Computed values

When interstitial O in amorphous In-Ga oxide (In:Ga = 3:1) (at a site where it rests at charge 0 as a peroxide ion, with O bonded to Ga at 2.03 Å, Ga at 2.03 Å, In at 2.22 Å, and O bonded to In at 2.25 Å, In at 2.29 Å) is calculated with HISS (remark: a learned potential made the glass; not checked against measurements, and a related check on crystals missed; a single hole may be bound too weakly; one site in one model), the effective correlation energy U is -1.36 eV.
We ran DD-PBE0 on the N dopant at the O site of amorphous In-Zn-O with cation ratio In:Zn = 2:1 (at an O site originally bonded to In at 2.09 Å, In at 2.22 Å, In at 2.25 Å, Zn at 2.47 Å) (remark: a learned potential made the glass; not checked against measurements, and a related check on crystals missed; a single hole may be bound too weakly; one site in one model; includes a lasting rearrangement of the glass) and found that its effective correlation energy U is -2.01 eV.
When a near-interface carbon interstitial in SiO2/4H-SiC(1-100) (1.1 Å into the amorphous SiO2 from interface 1, bonded to 1 C + 1 O at charge +2, bonded to 1 O + 2 Si at charge -2) is calculated with r2SCAN (remark: one site in one model; includes a wider rearrangement of the stack; the same calculation in HSE06 missed its lab check), the effective correlation energy U (charge 0) is 0.97 eV.
We ran r2SCAN on O interstitial in amorphous In-Ga-Zn-O (In:Ga:Zn = 2:1:1) (at a site where it rests at charge 0 as a peroxide ion, with O bonded to Zn at 2.06 Å, In at 2.18 Å, In at 2.40 Å, and O bonded to In at 2.16 Å, In at 2.19 Å, Zn at 2.28 Å) (remark: a learned potential made the glass; not checked against measurements, and a related check on crystals missed; a single hole may be bound too weakly; one site in one model) and found that its effective correlation energy U is -0.19 eV.
We ran HISS on an O vacancy near the interface of amorphous HfO2 on amorphous InGa3Zn2O8 (2.5 Å into the amorphous InGa3Zn2O8 from interface 1, at a site bonded to 2 Ga + 1 In) (remark: one site in one model; includes a wider rearrangement of the stack; not converged with the cell's size; a lower structure may be missing; the same calculation in HSE06 missed its lab check) and found that its effective correlation energy U (charge +1) is -1.05 eV.
We ran DD-PBE0 on O2 as a molecular interstitial in an amorphous oxide with cation composition In:Zn = 1:3 (at a site beside a void where it rests at charge 0 as a triplet O2 molecule, with O bonded to no metal, and O bonded to Zn at 2.47 Å) (remark: a learned potential made the glass; not checked against measurements, and a related check on crystals missed; one site in one model; includes a lasting rearrangement of the glass) and found that its effective correlation energy U is 0.31 eV.
We ran HISS on interstitial O in amorphous In-Ga oxide (In:Ga = 2:1) (at a site where it rests at charge 0 as a peroxide ion, with O bonded to Ga at 2.02 Å, Ga at 2.02 Å, In at 2.30 Å, and O bonded to In at 2.20 Å, In at 2.21 Å) (remark: a learned potential made the glass; not checked against measurements, and a related check on crystals missed; a single hole may be bound too weakly; one site in one model) and found that its effective correlation energy U is -1.11 eV.
We ran HISS on O interstitial in amorphous In-Ga-Zn-O (In:Ga:Zn = 1:4:1) (at a site where it rests at charge 0 as a peroxide ion, with O bonded to Ga at 1.92 Å, Ga at 1.95 Å, and O bonded to Ga at 2.03 Å, Zn at 2.06 Å) (remark: a learned potential made the glass; not checked against measurements, and a related check on crystals missed; a single hole may be bound too weakly; one site in one model) and found that its effective correlation energy U is -0.67 eV.
When oxygen vacancy (V_O) in the vicinity of the SiO2/Si(001) interface (0.6 Å into the amorphous SiO2 from interface 2, at a site bonded to 2 Si) is calculated with TASK (remark: one site in one model; the same calculation in HSE06 missed its lab check), the effective correlation energy U (charge +1) is -1.78 eV.
When an N vacancy near the interface of Si3N4 on the polar faces of Al0.25Ga0.75N (1.2 Å into the amorphous Si3N4 from interface 1, the metal face, (0001), of Al0.25Ga0.75N against Si3N4, at a site bonded to 1 Ga + 2 Si) is calculated with r2SCAN (remark: one site in one model; the same calculation in HSE06 missed its lab check), the effective correlation energy U (charge +2) is -0.53 eV, the effective correlation energy U (charge +1) is 2.19 eV and the effective correlation energy U (charge 0) is 0.22 eV.
When O2 as a molecular interstitial in an amorphous oxide with cation composition In:Zn = 1:5 (at a site beside a void where it rests at charge 0 as a triplet O2 molecule, with O bonded to In at 2.62 Å, and O bonded to Zn at 2.44 Å) is calculated with HSE06 (relaxed in HSE06) (remark: a learned potential made the glass; not checked against measurements, and a related check on crystals missed; one site in one model; includes a lasting rearrangement of the glass), the effective correlation energy U is 0.99 eV.
We ran r2SCAN on a Si dangling bond (backed by two Si and one Ge, a model of the Pb1 centre) near the interface of SiO2 on Si0.75Ge0.25(001) strained to Si (1.0 Å into the Si0.75Ge0.25 from interface 1) (remark: one site in one model; the same calculation in HSE06 failed its lab check on Si and SiC) and found that its effective correlation energy U (charge 0) is 0.91 eV.
We ran DD-PBE0 on nitrogen substituting for oxygen in amorphous InGaZnO4 with a low density of 5.24 g/cm³ (at an O site originally bonded to Ga at 1.82 Å, In at 2.15 Å, In at 2.19 Å) (remark: a learned potential made the glass; not checked against measurements, and a related check on crystals missed; a single hole may be bound too weakly; one site in one model) and found that its effective correlation energy U is 1.14 eV.
We ran HSE06 on the interstitial O2 molecule in Ga2O3 (amorphous) (at a site beside a void where it rests at charge 0 as a triplet O2 molecule, with O bonded to no metal, and O bonded to no metal) (remark: a learned potential made the glass; not checked against measurements, and a related check on crystals missed; one site in one model) and found that its effective correlation energy U is -1.51 eV.
When the N dopant at the O site of amorphous In-Zn-O with cation ratio In:Zn = 1:2 (at an O site originally bonded to Zn at 1.92 Å, Zn at 1.99 Å, Zn at 2.08 Å, In at 2.10 Å) is calculated with r2SCAN (remark: a learned potential made the glass; not checked against measurements, and a related check on crystals missed; a single hole may be bound too weakly; one site in one model), the effective correlation energy U is -0.37 eV.
We ran r2SCAN on an N vacancy near the interface of Si4O5N2 on Si(001) (4.1 Å into the amorphous Si4O5N2 from interface 1, at a site bonded to 3 Si) (remark: one site in one model; the defect moves or rebonds away from this site; includes a wider rearrangement of the stack; the same calculation in HSE06 missed its lab check) and found that its effective correlation energy U (charge 0) is 0.02 eV.